Simulation summary

formula & system & theory & remark & ΔIP vs. bare film (bulk VBM reference, mean of both surfaces) [eV] \\
\hline
slab model of the orthorhombic Pca21 ZrO2 (011) surface (free-standing, 8 cation layers) & polar axis c, with 1 × (NH2⁻ added on the positive face and H⁺ added on the negative face) per 38 Å² cell & HSE06 on r²SCAN+rVV10 geometries & not checked against measurements; the bare film is only metastable; sensitive to the arrangement of H & 0.39 \\